Computed values

crystal & case & functional & remark & distance between the attacked and leaving S atoms [Å] & interatomic distance from the attacked S center to the attacking H of the reacting molecule [Å] & H–H separation between the attacking and transferring atoms of the molecule [Å] & leaving S–transferred H separation [Å] \\
\hline
amorphous GeS2 & reaction S-S + H2 → S-H + H-S of one molecule with one S-S bond, at one 2.06 Å bond picked for a low transition state, for a low product and as typical, with the attacked S bonded to 1 S and 1 Ge, and the leaving S to 1 S and 1 Ge at an angle of 101° to the bond, in the product & r2SCAN+rVV10 & a learned potential made the glass & 3.60 & 1.35 & 2.71 & 1.35 \\